{"compound": "freestanding Hf0.5Zr0.5O2 membrane with (112) faces and 8 cation layers, derived from the tetragonal P42/nmc polymorph", "system": "orientation given in the axes of a 3.6 × 3.6 × 5.2 Å cell, Hf planes alternating with Zr planes, 4 H2O per surface, in-plane cell area 37 Å²", "method": "r2SCAN+rVV10", "remark": "not checked against measurements; it may have no barrier to the lower form; only metastable", "average metal–H2O bond length of surface μ_1-H2O [Å]": 2.39, "mean Bader charge qB of surface H2O ligands bound to 1 metal centre [e]": -0.03}
{"compound": "a free-standing (01-11) film of 6 cation layers cut from hexagonal (P-3m1) La2O3", "system": "indexed on a 3.9 × 3.9 × 6.1 Å cell, 2×1 cell, with 5 H2O taken up on each face per 55 Å² cell", "method": "r2SCAN+rVV10", "remark": "not checked against measurements", "average metal–H2O bond length of surface μ_1-H2O [Å]": 2.72, "mean Bader charge qB of surface H2O ligands bound to 1 metal centre [e]": -0.06, "mean metal–ligand bond length of surface H2O species attached to 2 metal centres [Å]": 2.81, "mean net Bader charge of H2O bridging 2 cations at the surface [e]": -0.04}
{"compound": "unsupported 8-cation-layer (011) slab cleaved from ferroelectric o-HfO2 (Pca21)", "system": "polar axis [001], H2O-covered surfaces (3 H2O/37 Å² each)", "method": "r2SCAN+rVV10", "remark": "not checked against measurements", "average bond length of H2O coordinated to 1 cation on the negatively polarized surface [Å]": 2.31, "mean atoms-in-molecules (AIM) charge of H2O linked to 1 cation on the negatively poled face [e]": 0.02}